Task: estimate the optB88-vdW on rev-vdW-DF2 geometries result for an ordered monolayer of the carboxylic acid C13H23F3O2 (R-COOH → RCOO* + ½ H2, R = 12,12,12-trifluorododecyl) on bare Rh(111) surface (2-molecule cell, 4.6 molecules/nm²) (remark: this kind of calculation missed its lab check; such changes were mostly too negative; noisy by about 0.05 eV).
Answer: work-function modification Δϕ due to the coating 0.11 eV

Q: What does HSE06 on r²SCAN geometries give for a Zn atom (bonded to 5 O; to 6 O without the defect; 3.53 Å from the defect) at an O vacancy (charge +2; the missing O was bonded to 1 In, 1 Ga and 2 Zn; nearest metals Zn at 1.9 Å, Zn at 2.2 Å, Ga at 2.4 Å, In at 2.6 Å and Zn at 3.1 Å) in a-InGaZnO (In:Ga:Zn = 5:1:6) (remark: such values missed their lab check; a learned potential made the glass)?
A: The nuclear quadrupole coupling constant C_Q of ⁶⁷Zn is 21.2 MHz.

Task: estimate the DD-r²SCAN result for the ($\mathrm{Ga_{Si}}$–$\mathrm{Zn_{Si}}$) defect complex in Si (total spin moment of 1 μB in the 0 charge state and 0 μB in the -1 charge state) (remark: depends on the cell's size).
Answer: offset ΔQ of the potential energy curve minima for charge states 0 and -1 0.87 amu^½ Å and largest single-atom relaxation between charge states 0 and -1 0.06 angstrom

Q: What does DFT (LDA) give for wurtzite-type Zn$_{0.67}$Mg$_{0.33}$O containing La at 4.17% of cation sites and charge-balancing cation vacancies at 2.08% of cation sites (zero external stress, single Zn$_{29}$Mg$_{16}$La$_2$O$_{48}$ SQS cell, lowest-lying free (unconstrained) switching path found, 48-f.u. cell) (remark: not checked against measurements)?
A: The ΔE$_{sw}$ (switching barrier) is 40.3 meV per formula unit.

Task: estimate the LDA on r²SCAN+rVV10 geometries result for a short-circuited Mo(110)/wurtzite Al$_{0.67}$Sc$_{0.33}$N(0001)/Mo(110) capacitor (8 cation planes thick, ordered alloy with zigzag chains of the rarer cation, bcc Mo strained to fit the film, single domain, with Y in place of all the outermost cations at its top interface) (remark: not checked against measurements; an interface reacted; carriers spilled into the film in r2SCAN+rVV10, so barriers and fields reflect a pinned band edge, not the interface; such voltages were far off in lab checks, mostly with the wrong sign).
Answer: built-in voltage V$_{bi}$ (top minus bottom electron barrier, D = 0) -0.54 V

Q: What does PBEsol on HSE06 geometries give for the ($\mathrm{Cl_{O}}$–$\mathrm{Hf_{Zr}}$) defect complex in monoclinic ZrO$_2$ (charge 0, spin 1/2, on the O site with 3 Zr at a mean 2.09 Å, about C1 symmetry, nucleus: Zr with 7 O at 2.06 to 2.29 Å, 5.58 Å from the atom with the most spin) (remark: hardly checked against measurements for such a metal; the orbital term is left out, and may be large; the isotropic part lacks core polarization)?
A: The b(⁹¹Zr) (axial hf coupling, A∥ = a + 2b) is 0.44 MHz.

Task: estimate the r²SCAN+rVV10 result for the etch step (*N)2SiF2 + HF(g) + HF(g) → (*N)SiF3 + *NH + HF(g) (HF breaking the Si-N back bond, with a second HF as the proton's relay; once the site has reacted with 1 HF; the site also has a dative bond to *NH2) on β-Si3N4(0001) with 6.0 F and 6.0 NH per nm² (1.50 nm² cell) (remark: this method missed its lab check on barriers; a higher saddle may lie on the way; a lower path may exist).
Answer: E(TS) − E(adsorbed reactants) 1.44 eV and TS energy relative to isolated reactants 0.25 eV

Task: estimate the rev-vdW-DF2 with HSE06 band edges result for a $\mathrm{Pb_{As}}$ center in monoclinic As$_2$Se$_3$ (P2$_1$/c, monoclinic) (Wyckoff site 4e with 3 Se neighbors at an average distance of 2.43 Å, chemical potentials set to those of the pure elements) (remark: not checked against measurements).
Answer: formation energy (E$_F$ = E$_g$/2) -0.22 eV and defect charge state q (E$_F$ at midgap) -1 e

Task: estimate the hybrid DFT (HSE06) result for an O vacancy with added 2 H near the interface of amorphous HfO2 on amorphous InGaZnO4 (6.3 Å into the amorphous InGaZnO4 from interface 1) (remark: one site in one model; a nearby site is lower; a lower state of another sort isn't counted; a lower structure may be missing; the passivant doesn't stay bonded at the defect; includes a wider rearrangement of the stack; its depth differs with its charge; not checked against measurements).
Answer: passivation energy gain relative to 2 free H atoms (positive = bound), for charge +2 both with and without the added atoms 5.71 eV

Task: estimate the HSE06-D3(BJ) on r²SCAN+rVV10 geometries result for one Ne atom on free-standing monolayer 1H-WS2 with a vacancy of one W and three of its S neighbours (cut from the upper face) (remark: r2SCAN+rVV10 missed its lab check on the few such cases measured; the defect has reconstructed, with an atom moved to another site).
Answer: adsorption energy E$_{ads}$ (upper-face physisorbed state, negative if bound) -0.054 eV and adsorption energy (in its physisorption well on the way out below, negative if bound) -0.057 eV

Q: What does PBEsol on r²SCAN geometries give for amorphous Ru$_{50}$Zr$_{50}$ with one added Si atom (relaxation started from the biggest holes in the network, averaged over sites) (remark: not checked against measurements; a learned potential made the glass; some hops don't start from their lowest state)?
A: The saddle-point solution energy of the lowest-barrier hop vs. bulk Si is -0.34 eV.

Q: What does DFT (r2SCAN) give for S on N's site next to S on N's site in BN (F-43m) (charge 0) (remark: such values missed their lab check)?
A: The initial-state N 1s core-level binding energy shift relative to pristine bulk, averaged over 2 atoms at 3.4 Å from the defect center (highest value among 3 inequivalent site types at that distance) is 0.45 eV and the defect-induced change in the 1s binding energy of one nitrogen atom 4.7 Å from the center of the defect (initial-state model, relative to the perfect crystal) is -1.71 eV.